Computed values

Formula	Space group	Case	Theory	Remark	Calculated band gap [eV]
barium lead hafnium oxide (Ba₂PbHf₃O₉)	P4/mmm, No. 123	at p = 5 GPa	SCAN	-	3.93
GeBi₂S₂Te₂	Cm, No. 8	at p = 4 GPa	GGA-PBEsol	doubtful: the gap is so narrow that the bands may be crossed or inverted	0.05
ordered GaTe₀.₅Se₀.₅	-	free-standing 2D crystal, strained +1% along both in-plane axes	GGA-PBEsol	-	1.27
ordered RuGe₀.₇₅Si₀.₂₅	R3, No. 146	(0001)-plane biaxial strain: -0.75%	rev-vdW-DF2	doubtful: the gap is so narrow that the bands may be crossed or inverted	0.13